DFT results

1. tBuNH2 adsorbed on Si(100)-(2×1), with one Cl on each dimer atom, coverage 0.85 per nm², intact: r²SCAN+rVV10 (remark: at best metastable, as a reacted form is lower in r2SCAN+rVV10) shortest nonbonded distance from adsorbate N to surface Cl 3.22 Å